- MoFe2B4 (Immm): r2SCAN formation energy -0.3 eV/atom
- Na2Mn3SiO6 (P31m): r²SCAN+U elastic shear modulus 30 GPa, Young's modulus E 81 GPa
- Mo2Se5 (P3): r²SCAN+rVV10 density 6.39 g cm⁻³, E_hull (compound itself excluded from the hull) 28 meV/atom, cohesion energy 4.26 eV/atom
- MnCo3Ge (R3m): r2SCAN B0 173 GPa